Computed values

hexagonal CuMg₅ (space group P-62m); DFT (PBEsol); basal-plane ρe-ph at room temperature 7.158 μΩ·cm; c-axis electron-phonon resistivity at room temperature 5.148 μΩ·cm; electron-phonon coupling strength λ 0.233; electron MFP at room temperature 21.83 nm
orthorhombic NiAsSe (space group Pmn2₁); DFT (r2SCAN); electronic density of states near the Fermi level (within about 0.4 eV) 0.495 states/eV per atom; maximum phonon frequency at Γ (simulation cell) 256.9 cm-1
monoclinic CuMg₃S₃Se (space group Cm), on the lattice of Mg3CdS3Se; PET-MAD-S 1.6 (machine-learned potential) (remark: without LO-TO splitting); maximum zone-center phonon frequency (no LO-TO splitting) 319 cm-1
V3Ge (space group P4/mmm); DFT (r2SCAN); computed band-gap energy 0.00 eV [lab value: V3Ge (A15, Pm-3n): band gap 0 eV (a metal, no gap)]
tetragonal ZnPb₄TeSe₄ (space group I4/m); DFT (r2SCAN); enthalpy of formation -0.56 eV per atom
Be2CdZn2S5 (space group R3m), at 16 GPa; DFT (r2SCAN); lowest q = 0 optical phonon frequency ν_opt (minus sign if imaginary) 24.91 cm-1; average high-frequency dielectric constant 5.554; long-wavelength index of refraction (isotropic average) 2.357; ne − no 0.108
rhombohedral SnNaCl₃ (space group R3c); DFT (PBEsol); electron effective mass 0.93 m_0
1T-PtSe₂, +0.75% shear strain between [11-20] and [0001]; HSE06+D3(BJ) (remark: doubtful: it relaxed to a cell whose proportions differ from the given one's by over 8%); lowest q = 0 optical phonon frequency ν_opt (minus sign if imaginary) 188.1 cm-1
orthorhombic Ir₃Cu (space group Cmmm); r²SCAN+rVV10; average volume per atom 13.6 Å³ per atom
hexagonal AuCaAs (space group P6₃mc); DFT-LDA (remark: doubtful: it includes the strain energy of another functional's geometry); enthalpy of formation -0.92 eV per atom
chalcopyrite SnCdAs₂ (space group I-42d), +1.6% biaxial strain in the (110) plane, other dimensions held; DFT-LDA (remark: without LO-TO splitting); maximum zone-center phonon frequency (no LO-TO splitting) 217 cm-1
orthorhombic Mg₃SSe₂ (space group Immm); DFT (PBEsol); G_VRH 47.46 GPa; Hill Young's modulus EH 115.9 GPa; νH 0.221; polycrystalline P-wave velocity 5.923 km/s; shear sound speed (polycrystalline) 3.543 km/s
GaB4As3PSb (space group P1), -0.8% uniaxial strain along [100]; SG4; computed direct band gap 1.599 eV
rhombohedral Sr₂AsPS₆ (space group R3); MACE-MPA-0+D3(BJ) (machine-learned potential); average volume per atom 24.9 Å³ per atom
rutile GeO₂ (space group P4₂/mnm), +0.8% uniaxial strain along [001]; PBEsol on HSE06 bands + spin-orbit coupling; direction-averaged μe at room temperature 452.9 cm²/(V s); μn (∥ stress, 300 K) 560.7 cm²/(V s); average μe perpendicular to the stress direction at room temperature 399.0 cm²/(V s)
Li3TbBi2 (space group P-3m1); DFT (r2SCAN); lowest q = 0 optical phonon frequency ν_opt (minus sign if imaginary) 67.93 cm-1